Calculations on a substitutional Re impurity at the Ni site in CsCl-type AlNi (1 out of 16) with GGA-PBEsol yield a substitution energy of 1.45 eV.